Relaxed structures from a DFT study of interstitial B near the interface of amorphous Al2O3 on amorphous InGaZn4O7

They can include metastable forms and reference structures, such as a clean host or a free molecule. Learned potentials proposed many of the starting structures, and made any amorphous part.

A periodic cell (Al52BGa11In11O155Zn44, net moment 1 μB), relaxed in r2SCAN:
274
Lattice="11 0 0 0 11 0 0 0 25.5228" pbc="T T T"
Al 3.614 1.381 0.053
Zn 3.573 4.425 0.059
Zn 0.543 1.356 0.221
O 5.524 3.924 0.165
O 8.552 7.764 0.16
Al 10.668 4.597 0.356
Zn 2.213 7.002 0.414
Zn 5.076 8.65 0.386
Ga 6.638 0.511 0.52
Zn 10.498 7.919 0.467
O 6.991 9.739 0.584
In 7.545 5.807 0.672
O 3.198 8.87 0.796
Zn 8.618 2.298 1.446
O 2.984 5.616 1.444
O 5.994 7.202 1.412
O 3.952 1.876 1.712
O 10.414 1.539 1.832
O 6.872 1.361 2.13
O 7.741 3.97 2.057
O 10.844 4.468 2.14
O 0.877 7.596 2.072
In 7.737 8.437 2.12
In 5.69 3.183 2.291
Zn 4.469 6.502 2.392
O 8.676 6.574 2.535
Zn 1.353 5.68 2.6
Zn 2.369 8.88 2.661
Zn 10.729 10.875 2.801
O 9.543 9.332 2.946
O 1.681 10.664 3.026
Ga 3.057 0.935 3.062
Zn 0.334 2.763 3.165
O 4.868 4.856 3.334
Zn 10.492 7.655 3.515
In 8.935 4.798 3.63
O 3.8 7.882 3.631
O 6.957 9.546 3.67
Zn 6.34 0.571 3.833
O 2.153 2.404 3.815
O 4.426 10.94 3.785
O 5.445 2.457 4.421
O 1.937 5.439 4.458
Zn 5.247 8.951 4.453
Ga 8.672 9.977 4.609
O 10.179 3.328 4.698
In 3.416 3.827 4.691
O 10.307 0.119 4.787
Zn 5.736 5.755 4.837
O 0.957 8.345 4.805
O 9.947 6.299 5.022
Zn 2.624 7.251 5.089
Zn 1.068 10.294 5.212
O 7.681 0.399 5.346
O 7.559 4.998 5.27
Zn 4.377 0.594 5.646
O 6.368 7.382 5.577
Zn 9.442 1.575 5.837
In 0.355 4.798 5.763
O 8.935 8.627 5.842
Ga 8.143 6.841 5.914
O 2.527 0.25 6.133
O 4.669 4.653 6.101
In 6.462 3.241 6.166
O 5.01 9.748 6.229
O 1.876 3.574 6.636
In 10.794 7.939 6.565
O 3.311 7.656 6.841
Zn 1.558 1.656 6.888
Zn 6.666 10.728 6.891
O 5.468 1.414 7.086
O 8.212 2.43 7.107
Zn 5.402 8.105 7.249
Zn 2.975 9.584 7.319
O 0.892 9.486 7.356
O 10.761 1.474 7.511
O 0.569 6.162 7.454
O 8.712 6.811 7.741
Zn 4.688 5.089 7.982
O 6.237 3.968 8.234
Zn 2.355 6.776 8.226
Zn 9.728 2.842 8.427
O 6.773 9.524 8.397
Ga 1.984 3.775 8.499
Zn 0.137 10.824 8.486
Zn 4.248 1.075 8.561
O 5.604 6.719 8.569
Zn 6.949 2.212 8.685
Zn 7.289 5.581 8.796
O 2.622 2.081 8.889
Zn 10.25 5.7 8.933
O 3.893 10.191 8.973
O 3.106 5.08 9.109
O 8.802 4.418 9.227
In 8.333 8.394 9.17
O 0.414 3.955 9.409
O 9.589 10.053 9.542
O 5.722 1.261 9.927
O 2.275 7.659 9.887
O 8.617 1.944 10.008
Zn 5.673 10.059 10.062
O 1.227 10.908 10.139
O 10.322 7.067 10.355
O 7.544 6.976 10.473
Zn 5.547 7.206 10.455
Ga 8.551 0.235 10.603
In 2.891 9.47 10.738
In 2.175 1.618 10.934
Ga 8.419 3.62 10.901
Zn 3.424 5.018 11.107
Ga 1.001 7.169 11.075
Zn 10.875 9.967 11.152
O 7.268 10.137 11.191
Ga 5.433 2.354 11.354
O 6.654 3.739 11.352
Zn 0.41 4.242 11.381
O 4.774 8.71 11.386
O 3.73 3.101 11.573
O 9.6 4.704 11.784
O 4.896 5.959 11.838
Zn 8.948 6.771 11.847
O 3.365 0.188 11.869
O 1.652 5.671 12.031
O 1.017 8.752 12.023
O 9.625 0.078 12.149
O 0.648 2.447 12.121
Zn 6.376 5.143 12.755
O 5.584 1.456 13.048
Ga 10.154 1.629 12.983
Zn 7.839 9.73 12.979
O 8.542 2.536 13.085
Zn 4.802 7.5 13.2
O 9.154 8.271 13.343
Al 4.043 0.494 13.432
O 8.01 5.955 13.493
Zn 9.236 4.5 13.709
Zn 0.035 8.549 13.725
Zn 4.245 3.258 13.835
O 2.862 7.595 13.765
Al 1.973 6.068 13.894
O 6.686 8.624 14.134
O 3.124 1.705 14.235
Ga 7.089 2.023 14.154
Zn 1.453 2.674 14.159
O 6.204 3.793 14.283
O 2.781 4.494 14.256
O 0.36 6.73 14.359
O 4.264 10.012 14.41
O 0.033 1.224 14.48
O 10.817 3.922 14.465
O 7.235 0.013 14.609
Al 7.945 7.411 14.601
O 1.273 9.69 14.814
Al 2.874 8.929 14.903
B 5.299 6.561 15.058
Al 5.887 9.856 15.226
O 6.575 6.418 15.551
Al 0.318 10.953 15.588
O 7.887 2.002 15.924
Al 6.047 4.551 15.949
O 4.519 5.766 15.938
O 9.653 10.289 15.957
Al 8.191 0.29 16.101
Al 3.01 4.407 16.134
O 2.042 6.034 16.134
Al 0.421 6.719 16.115
O 4.614 3.321 16.167
Al 10.901 3.881 16.181
O 8.893 7.52 16.184
O 1.591 3.244 16.291
O 5.389 0.299 16.57
O 3.174 8.42 16.575
O 7.593 4.422 16.848
O 10.39 5.482 16.79
O 6.287 8.988 16.752
Al 9.685 8.865 17.024
O 0.849 0.54 17.085
O 0.361 8.251 17.057
Al 4.875 1.883 17.157
O 9.96 2.961 17.274
Al 3.422 6.557 17.405
Al 8.083 2.781 17.549
Al 8.739 5.658 17.488
Al 1.614 1.985 17.551
O 7.75 0.016 17.799
Al 1.937 8.743 17.836
O 3.298 1.573 17.934
O 3.212 4.769 17.927
Al 6.362 7.708 17.978
Al 6.066 10.388 18.007
O 6.233 2.573 18.17
O 4.986 6.695 18.401
O 7.698 6.695 18.493
O 2.384 7.267 18.647
O 9.493 9.464 18.687
O 1.147 2.986 18.934
O 2.269 10.1 18.869
O 8.826 1.983 19.08
Al 10.245 3.169 19.114
O 9.145 4.665 19.056
O 5.94 8.988 19.168
Al 8.954 0.208 19.255
O 5.131 0.321 19.341
Al 3.355 0.437 19.298
Al 2.542 4.234 19.466
Al 5.753 3.175 19.743
O 6.433 4.79 20.041
Al 5.156 6.012 20.047
O 3.951 3.14 20.101
O 1.137 5.328 20.056
Al 8.137 5.672 20.132
Al 9.999 8.572 20.095
O 0.723 8.461 20.172
O 10.685 0.301 20.276
Al 1.999 7.008 20.352
O 9.249 7.08 20.427
Al 1.198 10.191 20.454
O 3.557 5.626 20.621
Al 4.994 8.716 20.638
O 7.776 10.879 20.58
O 2.45 0.48 20.822
Al 6.136 0.434 20.929
O 10.546 3.087 20.938
O 3.275 8.392 21.008
O 5.926 2.165 21.177
O 5.83 7.222 21.173
Al 0.599 4.404 21.435
Al 10.746 1.485 21.68
O 9.526 9.238 21.67
O 5.261 10.079 21.67
Al 4.238 2.687 21.861
O 2.212 3.792 22.049
O 8.388 5.577 22.002
O 1.821 6.663 22.148
Al 9.013 7.328 22.185
Al 8.417 10.536 22.249
O 0.95 10.11 22.384
O 9.242 1.181 22.545
Al 3.284 5.375 22.523
Al 2.344 0.366 22.621
O 3.96 1.199 22.787
O 4.712 4.139 22.812
Al 2.952 8.107 22.78
O 1.064 1.668 22.939
O 6.832 0.379 22.977
O 10.793 4.838 22.966
O 7.62 7.976 22.994
Al 5.965 7.254 23.091
O 4.202 6.871 23.155
Al 8.956 4.615 23.337
O 10.429 7.517 23.26
O 7.549 3.419 23.389
Al 10.609 9.337 23.396
Al 5.052 10.607 23.41
O 3.25 9.879 23.507
Al 7.897 1.707 23.567
Al 0.81 6.381 23.678
Al 1.645 3.303 23.794
O 8.951 9.983 23.912
Al 6.036 4.252 24
O 2.274 5.122 24.095
O 5.744 8.904 24.09
O 6.536 5.914 24.191
O 1.926 7.888 24.246
Al 7.694 8.909 24.564
O 3.031 2.775 24.765
Al 2.109 9.596 25.038
O 5.044 0.444 25.091
O 0.394 3.185 25.116
O 9.067 4.753 25.117
O 0.285 9.556 25.105
O 7.998 1.501 25.285
O 0.322 6.165 25.43
O 2.166 0.358 25.48

A periodic cell (Al52BGa11In11O155Zn44, charge +2, net moment 1 μB), relaxed in r2SCAN:
274
Lattice="11 0 0 0 11 0 0 0 25.5228" pbc="T T T"
Zn 3.548 4.396 0.061
Zn 0.56 1.354 0.18
O 5.508 3.913 0.178
O 8.564 7.747 0.172
Al 10.679 4.583 0.363
Zn 2.225 7.004 0.431
Zn 5.092 8.652 0.39
Ga 6.644 0.493 0.533
Zn 10.504 7.896 0.481
O 7.008 9.724 0.588
In 7.557 5.807 0.688
O 3.213 8.876 0.796
Zn 8.611 2.314 1.418
O 2.982 5.6 1.439
O 5.997 7.197 1.417
O 3.931 1.885 1.662
O 10.416 1.551 1.79
O 6.864 1.36 2.136
O 7.739 3.968 2.065
O 0.887 7.591 2.1
In 7.729 8.43 2.126
O 10.839 4.46 2.152
In 5.69 3.184 2.273
Zn 4.466 6.499 2.377
Zn 1.349 5.67 2.588
O 8.665 6.572 2.55
Zn 2.39 8.882 2.632
Zn 10.668 10.867 2.694
O 9.54 9.319 2.941
O 1.66 10.679 2.947
Ga 3.054 0.953 3.006
Zn 0.312 2.749 3.159
O 4.87 4.859 3.322
Zn 10.494 7.654 3.521
In 8.927 4.797 3.634
O 3.805 7.888 3.621
O 6.954 9.566 3.666
Zn 6.306 0.587 3.841
O 2.137 2.386 3.812
O 4.383 10.957 3.791
O 5.421 2.469 4.401
O 1.945 5.452 4.448
Zn 5.252 8.952 4.446
In 3.416 3.824 4.649
Ga 8.665 9.998 4.592
O 10.296 0.155 4.721
O 10.175 3.335 4.708
Zn 5.732 5.772 4.818
O 0.972 8.409 4.828
O 9.939 6.328 5.013
Zn 1.109 10.368 4.954
Zn 2.63 7.265 5.075
O 7.669 0.412 5.349
O 7.549 5.011 5.27
O 6.36 7.399 5.57
Zn 4.297 0.561 5.66
In 0.356 4.826 5.728
Zn 9.392 1.565 5.824
O 8.943 8.663 5.846
Ga 8.146 6.872 5.881
O 2.427 0.185 6.136
In 6.421 3.262 6.145
O 4.64 4.673 6.075
O 4.998 9.761 6.217
O 1.843 3.52 6.587
In 10.82 8.04 6.563
Zn 1.403 1.628 6.75
O 3.299 7.67 6.832
Zn 6.633 10.745 6.88
O 5.407 1.434 7.068
O 8.165 2.445 7.103
Zn 5.355 8.116 7.23
Zn 2.887 9.578 7.348
O 0.564 6.195 7.389
O 10.684 1.382 7.515
O 8.627 6.84 7.727
O 0.914 9.298 7.738
Zn 4.622 5.105 7.945
O 6.183 3.997 8.227
Zn 2.308 6.824 8.215
Zn 9.666 2.826 8.389
Ga 1.953 3.738 8.435
O 6.717 9.556 8.412
Zn 4.185 1.135 8.54
O 5.523 6.736 8.578
Zn 0.1 10.805 8.59
Zn 6.893 2.237 8.66
Zn 7.216 5.633 8.72
Zn 10.17 5.771 8.761
O 2.573 2.095 8.97
O 3.823 10.258 8.979
O 3.038 5.059 9.077
O 0.294 3.904 9.2
O 8.752 4.498 9.178
In 8.298 8.432 9.154
O 9.489 10.1 9.612
O 5.644 1.369 9.931
O 8.538 2.039 10.039
O 2.462 7.54 9.969
Zn 5.629 10.169 10.031
O 10.308 7.115 10.192
O 1.093 10.921 10.313
Zn 5.484 7.284 10.424
O 7.471 7.021 10.487
Ga 8.466 0.312 10.645
In 2.791 9.562 10.711
Ga 8.339 3.767 10.816
Ga 0.965 7.205 10.926
In 2.099 1.657 10.965
Zn 3.415 5.215 11.027
Zn 0.197 4.179 11.08
O 4.701 8.824 11.323
Zn 10.678 9.848 11.295
O 7.135 10.282 11.264
Ga 5.413 2.452 11.363
O 6.632 3.847 11.422
O 3.747 3.296 11.644
O 9.513 4.821 11.807
Zn 8.936 6.889 11.784
O 3.359 0.328 11.927
O 1.394 5.578 11.854
O 4.85 6.113 11.997
O 1.157 8.704 11.983
O 9.578 0.269 12.139
O 0.634 2.59 12.191
Zn 6.437 5.309 12.732
O 9.378 8.598 12.658
Ga 10.098 1.748 12.981
Zn 4.793 7.849 13.019
Zn 7.757 9.652 12.985
O 5.678 1.552 13.068
O 8.575 2.755 13.319
Al 4.121 0.664 13.45
Zn 4.129 3.671 13.609
Al 1.11 5.463 13.604
Zn 0.037 8.643 13.627
Zn 9.185 4.608 13.744
O 7.976 6.111 13.682
O 6.416 8.397 14.074
Ga 7.002 2.29 14.2
Zn 1.499 2.438 14.205
O 2.744 5.063 14.19
O 3.304 2.002 14.254
O 6.048 4.022 14.299
O 0.302 6.844 14.294
O 0.062 4.213 14.399
O 3.337 7.447 14.361
O 4.236 10.114 14.365
O 10.989 1.322 14.501
O 7.223 10.755 14.592
O 1.275 9.73 14.715
Al 7.553 7.303 14.977
Al 2.901 9.071 15.043
B 3.103 6.213 15.081
Al 5.82 9.821 15.241
Al 0.298 10.97 15.547
O 7.745 1.906 15.895
Al 6.019 4.737 16.001
O 4.156 5.628 15.97
O 8.977 7.74 15.976
O 9.666 10.396 15.966
Al 8.084 0.195 16.062
O 2.045 6.335 16.148
O 6.533 6.442 16.116
Al 0.325 6.907 16.062
Al 0.025 3.988 16.186
O 1.697 3.251 16.277
O 4.837 3.287 16.413
Al 3.271 4.07 16.532
O 5.417 0.21 16.585
O 10.397 5.571 16.744
O 3.213 8.78 16.704
O 6.379 8.923 16.677
O 7.625 4.312 16.812
O 0.983 0.532 16.975
Al 9.671 8.965 17.023
O 0.363 8.376 17.051
O 10.001 3.03 17.16
Al 5.037 1.761 17.32
Al 8.11 2.694 17.501
Al 1.657 1.94 17.598
Al 8.765 5.464 17.571
Al 3.388 6.416 17.6
Al 6.363 7.442 17.738
O 7.75 10.922 17.793
Al 1.941 8.828 17.894
O 3.362 1.591 17.974
Al 6.088 10.214 17.999
O 3.058 4.703 18.124
O 6.38 2.453 18.304
O 5.003 6.472 18.403
O 7.783 6.621 18.485
O 2.385 7.318 18.675
O 9.533 9.457 18.712
O 8.955 1.894 18.947
O 2.203 10.18 18.941
O 1.141 2.914 18.962
O 5.865 8.789 19.048
Al 10.29 3.108 19.114
O 9.186 4.582 19.099
Al 8.98 0.153 19.249
O 5.162 0.241 19.318
Al 3.38 0.431 19.362
Al 5.856 3.134 19.82
Al 2.55 4.172 19.759
O 6.501 4.75 20.091
O 1.106 5.354 20.07
Al 5.206 5.951 20.102
Al 10.025 8.55 20.113
O 4.039 3.069 20.174
Al 8.187 5.658 20.159
O 0.745 8.479 20.212
O 10.703 0.302 20.315
Al 1.969 7.037 20.381
O 9.322 7.037 20.449
Al 1.2 10.218 20.524
Al 5.018 8.653 20.599
O 7.814 10.844 20.574
O 3.59 5.573 20.653
Al 6.175 0.362 20.916
O 2.496 0.483 20.896
O 10.517 3.085 20.945
O 3.304 8.347 21.007
O 6.019 2.091 21.225
O 5.863 7.182 21.19
Al 0.501 4.457 21.442
O 5.298 10.015 21.643
Al 10.749 1.493 21.703
O 9.543 9.211 21.681
Al 4.375 2.603 21.918
O 2.152 3.833 21.94
O 8.402 5.569 22.018
O 1.832 6.661 22.16
Al 9.043 7.32 22.204
Al 8.447 10.512 22.264
O 0.959 10.121 22.44
Al 3.289 5.353 22.525
O 9.245 1.17 22.556
Al 2.366 0.361 22.688
O 4.019 1.148 22.838
O 4.721 4.1 22.825
Al 2.99 8.078 22.788
O 1.08 1.687 22.939
O 6.856 0.316 22.987
O 10.768 4.84 23.001
O 7.643 7.962 23.005
Al 5.991 7.231 23.102
O 4.227 6.829 23.165
O 10.45 7.51 23.289
O 7.539 3.4 23.406
Al 8.929 4.612 23.373
Al 10.63 9.324 23.437
Al 5.088 10.548 23.407
O 3.286 9.833 23.498
Al 7.889 1.683 23.567
Al 0.825 6.374 23.696
Al 1.638 3.305 23.759
O 8.982 9.968 23.931
Al 6.037 4.239 24.028
O 2.268 5.088 24.063
O 5.763 8.869 24.096
O 6.569 5.89 24.201
O 1.952 7.864 24.256
Al 7.716 8.894 24.572
O 3.045 2.769 24.707
Al 2.129 9.574 25.024
O 5.06 0.399 25.1
O 0.418 3.187 25.114
O 0.308 9.529 25.146
O 9.068 4.729 25.15
O 7.993 1.485 25.286
O 2.179 0.358 25.37
Al 3.635 1.374 25.514
O 0.344 6.149 25.45

A periodic cell (Al52BGa11In11O155Zn44, charge +2, net moment 1 μB), relaxed in r2SCAN:
274
Lattice="11 0 0 0 11 0 0 0 25.5228" pbc="T T T"
Al 3.659 1.382 0.023
Zn 3.61 4.424 0.043
Zn 0.585 1.359 0.185
O 5.559 3.933 0.154
O 8.586 7.772 0.171
Al 10.719 4.603 0.344
Zn 2.302 6.968 0.327
Zn 10.544 7.919 0.429
Zn 5.112 8.661 0.353
Ga 6.676 0.523 0.511
In 7.58 5.834 0.642
O 7.034 9.753 0.579
O 3.23 8.854 0.779
Zn 8.628 2.346 1.409
O 2.994 5.617 1.439
O 6.011 7.216 1.414
O 3.969 1.893 1.691
O 10.422 1.571 1.8
O 6.89 1.374 2.128
O 7.752 4.008 2.051
O 10.853 4.492 2.131
O 0.841 7.626 2.1
In 7.725 8.458 2.118
In 5.713 3.205 2.253
Zn 4.469 6.537 2.369
Zn 1.338 5.73 2.553
O 8.686 6.612 2.572
Zn 2.352 8.889 2.585
Zn 10.629 10.902 2.733
Ga 3.029 0.959 2.994
O 9.5 9.355 2.982
O 1.632 10.682 2.979
Zn 0.287 2.801 3.15
O 4.86 4.881 3.304
Zn 10.435 7.655 3.509
O 3.755 7.899 3.621
In 8.867 4.838 3.662
O 6.909 9.567 3.671
Zn 6.275 0.613 3.834
O 2.117 2.41 3.773
O 4.352 10.98 3.812
O 5.463 2.495 4.357
O 1.887 5.468 4.441
Zn 5.211 8.954 4.439
In 3.373 3.853 4.573
Ga 8.607 9.995 4.622
O 10.122 3.375 4.68
O 10.24 0.162 4.77
Zn 5.686 5.761 4.835
O 0.89 8.397 4.856
Zn 1.051 10.355 4.966
O 9.861 6.344 5.077
Zn 2.571 7.291 5.071
O 7.497 5.019 5.316
O 7.611 0.405 5.387
O 6.286 7.384 5.611
Zn 4.212 0.512 5.681
In 0.29 4.841 5.72
Zn 9.345 1.537 5.903
O 8.846 8.66 5.893
O 4.559 4.64 6.043
Ga 8.06 6.875 5.987
In 6.371 3.228 6.142
O 2.345 0.172 6.155
O 4.919 9.723 6.216
O 1.669 3.505 6.604
In 10.717 8.035 6.582
Zn 1.364 1.579 6.91
O 3.204 7.64 6.86
Zn 6.551 10.713 6.882
O 5.336 1.413 7.036
O 8.133 2.483 7.137
Zn 5.274 8.09 7.248
O 0.39 6.171 7.423
Zn 2.797 9.557 7.363
O 10.594 1.375 7.593
O 0.83 9.271 7.752
Zn 4.49 5.035 7.916
O 8.471 6.866 7.876
O 6.061 3.947 8.196
Zn 2.114 6.779 8.178
O 6.59 9.528 8.412
Zn 4.141 1.176 8.545
Zn 9.609 2.848 8.493
Ga 1.788 3.731 8.45
O 5.448 6.675 8.591
Zn 10.982 10.753 8.615
Zn 6.868 2.256 8.695
Zn 7.074 5.553 8.755
O 2.438 2.046 8.865
Zn 10.064 5.772 8.914
O 3.73 10.293 8.948
O 2.902 5.047 9.018
O 0.189 3.931 9.317
O 8.601 4.512 9.298
In 8.018 8.398 9.382
O 9.373 10.024 9.614
O 5.62 1.352 9.927
O 2.455 7.554 9.908
Zn 5.556 10.181 10.016
O 8.456 2.032 10.073
Zn 4.455 7.053 10.186
O 1.01 10.899 10.313
O 10.437 7.026 10.355
Ga 8.418 0.292 10.64
In 2.741 9.581 10.691
In 2.093 1.61 10.936
Ga 8.294 3.722 10.97
O 7.346 7.189 10.956
Zn 3.338 4.957 11.137
Ga 1.098 7.121 11.109
O 4.702 8.706 11.133
Zn 0.266 4.284 11.262
Zn 10.644 9.757 11.273
O 7.096 10.243 11.301
Ga 5.354 2.42 11.393
O 3.637 3.097 11.485
O 6.523 3.888 11.471
O 3.421 0.24 11.83
O 9.505 4.811 11.826
Zn 9.055 6.863 11.922
O 1.261 8.722 11.99
O 9.531 0.251 12.136
O 0.627 2.555 12.075
O 1.577 5.571 12.069
Zn 6.025 7.983 12.313
O 9.531 8.664 12.629
Ga 10.18 1.729 12.944
Zn 6.542 5.155 12.966
Zn 8.076 9.872 13.041
O 5.613 1.545 13.098
O 8.607 2.709 13.169
Al 4.095 0.454 13.414
O 5.09 6.341 13.432
O 8.126 6.099 13.718
Zn 0.165 8.705 13.651
Zn 9.364 4.61 13.79
Al 1.483 5.615 14.028
O 6.782 8.553 14.043
Zn 4.383 3.15 14.135
Ga 7.165 2.109 14.2
Zn 1.574 2.623 14.17
O 2.841 4.388 14.228
O 0.216 6.883 14.188
O 3.011 7.214 14.153
O 3.214 1.603 14.328
O 4.337 9.908 14.328
O 0.141 1.274 14.385
O 6.294 3.844 14.433
O 0.12 4.21 14.381
B 4.147 6.449 14.398
O 7.3 10.982 14.566
O 1.419 9.717 14.763
Al 2.957 8.851 14.92
Al 7.737 7.323 14.964
Al 5.945 9.87 15.178
Al 0.452 0.025 15.524
O 4.286 5.878 15.718
O 8.002 1.965 15.9
Al 10.986 6.904 15.943
O 9.17 7.874 15.876
O 9.783 10.446 15.917
Al 6.048 4.756 16.036
O 1.474 5.686 15.987
Al 8.239 0.261 16.078
Al 2.977 4.408 16.128
O 6.735 6.46 16.121
O 1.68 3.148 16.246
Al 0.152 4.19 16.215
O 4.66 3.408 16.261
O 5.457 0.274 16.514
O 10.043 5.598 16.597
O 3.225 8.336 16.587
O 6.449 8.979 16.627
O 7.501 4.275 16.993
O 0.417 8.299 17.013
Al 9.806 9.055 17.013
O 0.956 0.511 17.057
Al 4.953 1.869 17.163
O 10.107 3.168 17.218
Al 3.565 6.601 17.439
Al 1.698 1.957 17.539
Al 8.154 2.697 17.526
Al 8.665 5.416 17.639
Al 6.475 7.508 17.726
O 3.143 4.864 17.849
Al 1.962 8.707 17.84
O 7.823 10.947 17.769
O 3.384 1.54 17.93
Al 6.138 10.293 17.958
O 6.311 2.421 18.217
O 5.116 6.504 18.319
O 7.827 6.676 18.539
O 2.475 7.258 18.642
O 9.591 9.474 18.702
O 2.314 10.077 18.84
O 9.006 1.919 18.945
O 1.252 2.986 18.906
O 5.922 8.828 18.994
Al 10.362 3.16 19.07
O 9.207 4.602 19.165
O 5.194 0.199 19.313
Al 9.045 0.176 19.251
Al 3.427 0.378 19.27
Al 2.606 4.256 19.435
Al 5.835 3.156 19.732
O 1.2 5.324 20.037
Al 5.256 5.986 20.037
O 4.029 3.179 20.052
O 6.525 4.759 20.06
O 0.797 8.447 20.145
Al 10.073 8.541 20.097
Al 8.214 5.676 20.197
O 10.757 0.287 20.277
Al 2.074 7.002 20.343
Al 1.262 10.18 20.438
O 9.368 7.044 20.474
O 3.628 5.639 20.587
Al 5.073 8.7 20.557
O 7.842 10.881 20.556
O 2.526 0.461 20.795
Al 6.188 0.406 20.884
O 10.635 3.06 20.906
O 3.349 8.389 20.977
O 5.908 7.215 21.146
O 5.96 2.128 21.152
Al 0.66 4.394 21.412
O 5.353 10.036 21.64
Al 10.808 1.473 21.671
O 9.588 9.234 21.664
Al 4.282 2.691 21.827
O 2.28 3.79 22.032
O 8.422 5.594 22.048
O 1.882 6.658 22.13
Al 9.075 7.335 22.208
Al 8.472 10.533 22.237
O 1.02 10.099 22.372
O 9.296 1.183 22.531
Al 3.349 5.379 22.5
Al 2.412 0.363 22.592
Al 3.02 8.119 22.747
O 4.021 1.198 22.763
O 4.771 4.139 22.786
O 1.127 1.659 22.932
O 10.853 4.827 22.95
O 6.89 0.366 22.97
O 7.674 7.99 22.993
O 4.261 6.877 23.133
Al 6.022 7.265 23.068
Al 9.015 4.603 23.341
O 10.486 7.523 23.282
O 7.6 3.418 23.387
Al 10.668 9.346 23.384
Al 5.118 10.607 23.378
O 3.315 9.887 23.492
Al 7.944 1.702 23.551
Al 0.865 6.382 23.652
Al 1.697 3.303 23.772
O 9.011 9.988 23.907
Al 6.084 4.257 23.982
O 2.335 5.132 24.082
O 5.797 8.909 24.082
O 6.569 5.924 24.195
O 1.98 7.901 24.212
Al 7.743 8.924 24.556
O 3.079 2.777 24.743
Al 2.158 9.602 25.01
O 5.09 0.445 25.077
O 0.447 3.192 25.105
O 9.114 4.759 25.122
O 0.337 9.564 25.1
O 8.037 1.51 25.276
O 0.389 6.169 25.422
O 2.214 0.355 25.5
